CdTe in F-43m, Br on Te's site at the coherent twin boundary on (111), a rotation twin, charge +1 / DFT (r2SCAN) / Bader charge of Br (on the site nearest the fault plane) -0.62 e / distance from Br to its nearest atom (on the site nearest the fault plane) 2.984 Å / Bader charge of Br (far from the fault) -0.62 e / distance from Br to its nearest atom (far from the fault) 2.986 Å
AlN(10-10), with one NH2 on each top Al and one H on each top N, Br atom (in AlBr2; bonded to Al; accepting 3 H bonds from N; one of 2 alike) of the adsorbed product of the step N-H* + AlBr3 → N-AlBr2* + HBr, coverage 1.08 per nm² / r2SCAN on r2SCAN+rVV10 geometries (remark: the product may have lower forms) / Bader charge of Br (ground state) -0.77 e / Bader charge of Br (with the core hole, counting its charge) 0.02 e / adsorbate's gain of Bader electrons with the core hole (which overstates the charge transfer) 0.18
ZnO in #186, Br_O at the inversion domain boundary with the IDB* structure on the (10-10) plane, net charge +1 e / DFT (r2SCAN) / Bader charge of Br (on the site nearest the fault plane) -0.57 e / distance from Br to its nearest atom (on the site nearest the fault plane) 2.428 Å / Bader charge of Br (far from the fault) -0.56 e / distance from Br to its nearest atom (far from the fault) 2.452 Å
ZnSe in F-43m, Br on Se's site at the coherent twin boundary on (111), a rotation twin, charge +1 / DFT (r2SCAN) / Bader charge of Br (on the site nearest the fault plane) -0.59 e / distance from Br to its nearest atom (on the site nearest the fault plane) 2.697 Å / Bader charge of Br (far from the fault) -0.59 e / distance from Br to its nearest atom (far from the fault) 2.696 Å
gaseous hafnium tetrabromide (HfBr4), Br atom (bonded to Hf; one of 4 alike), molecule in vacuo / r2SCAN on r2SCAN+rVV10 geometries / Bader charge of Br (ground state) -0.54 e / Bader charge of Br (with the core hole, counting its charge) 0.15 e
NiAl in Pm-3m, interstitial Br, most stable site, Br next to 4 Ni and 4 Al / DFT (r2SCAN) / Bader charge of Br -0.99 e / Bader volume of Br 17.4 Å³
bare (010) surface of NiSi (space group Pnma, b < a and b < c), Br atom (bonded to H, and to Ni of the surface) of intact adsorbed HBr, surface coverage 0.89 nm⁻² / r2SCAN on r2SCAN+rVV10 geometries (remark: the thin slab distorts; the surface is metastable, as it has a lower form; at best metastable, as a reacted form is lower) / Bader charge of Br (ground state) -0.11 e / Bader charge of Br (with the core hole, counting its charge) 0.24 e / adsorbate's gain of Bader electrons with the core hole (which overstates the charge transfer) 0.64
gaseous aluminium tribromide (AlBr3), Br atom (bonded to Al; one of 3 alike), molecule in vacuo / r2SCAN on r2SCAN+rVV10 geometries / Bader charge of Br (ground state) -0.75 e / Bader charge of Br (with the core hole, counting its charge) 0.06 e
clean Cu(111), Br atom (bonded to 3 Cu of the surface; one of 2 alike) of reacted Br2 (split into 2 × Br (on Cu)), surface coverage 1.14 nm⁻² / r2SCAN on r2SCAN+rVV10 geometries (remark: other products may be lower) / Bader charge of Br (ground state) -0.44 e / Bader charge of Br (with the core hole, counting its charge) 0.03 e / adsorbate's gain of Bader electrons with the core hole (which overstates the charge transfer) 0.57
clean Ir(111), Br atom (bonded to 2 Ir of the surface; one of 2 alike) of reacted SiBr4 (split into Br2Si (on Ir) and 2 × Br (on Ir)), surface coverage 0.98 nm⁻² / r2SCAN on r2SCAN+rVV10 geometries (remark: other products may be lower) / Bader charge of Br (ground state) -0.25 e / Bader charge of Br (with the core hole, counting its charge) 0.09 e / adsorbate's gain of Bader electrons with the core hole (which overstates the charge transfer) 0.75 / range of the initial-state Br 3d5/2 shifts over the like atoms (highest less lowest) 0.05 eV
β-Si3N4(0001) with 6.0 NH2 and 6.0 NH per nm², Br atom (bonded to Hf; accepting 2 H bonds from N; one of 4 alike) of intact adsorbed HfBr4, coverage 0.67 per nm² / r2SCAN on r2SCAN+rVV10 geometries / Bader charge of Br (ground state) -0.60 e / Bader charge of Br (with the core hole, counting its charge) 0.08 e / adsorbate's gain of Bader electrons with the core hole (which overstates the charge transfer) 0.12 / range of the initial-state Br 3d5/2 shifts over the like atoms (highest less lowest) 0.35 eV
gaseous bromine trifluoride (BrF3), Br atom (bonded to 3 F), isolated molecule / r2SCAN on r2SCAN+rVV10 geometries / Bader charge of Br (ground state) 1.53 e / Bader charge of Br (with the core hole, counting its charge) 1.75 e
hydroxyl-covered monoclinic HfO2(-111) with OH densities of 2.3 nm⁻² (terminal) and 2.3 nm⁻² (bridging), Br atom (in Br2Hf; bonded to Hf, and to Hf of the surface; accepting an H bond from O) of the adsorbed product of the step O-H* + O-HfBr3* → (O)2HfBr2* + HBr (earlier: HfBr4 binds at O-H and loses Br as HBr), surface coverage 0.76 nm⁻² / r2SCAN on r2SCAN+rVV10 geometries (remark: the product may have lower forms) / Bader charge of Br (ground state) -0.67 e / Bader charge of Br (with the core hole, counting its charge) 0.06 e / adsorbate's gain of Bader electrons with the core hole (which overstates the charge transfer) 0.24
4H-SiC(0001), with one OH on each top Si atom, Br atom (bonded to Hf; accepting an H bond from O; one of 4 alike) of intact adsorbed HfBr4, coverage 1.02 per nm² / r2SCAN on r2SCAN+rVV10 geometries (remark: an idealized termination) / Bader charge of Br (ground state) -0.59 e / Bader charge of Br (with the core hole, counting its charge) 0.09 e / adsorbate's gain of Bader electrons with the core hole (which overstates the charge transfer) 0.15 / range of the initial-state Br 3d5/2 shifts over the like atoms (highest less lowest) 0.06 eV
clean Ru(0001), Br atom (bonded to 3 Ru of the surface) of adsorbed atomic Br, surface coverage 0.99 nm⁻² / r2SCAN on r2SCAN+rVV10 geometries / Bader charge of Br (ground state) -0.35 e / Bader charge of Br (with the core hole, counting its charge) 0.04 e / adsorbate's gain of Bader electrons with the core hole (which overstates the charge transfer) 0.61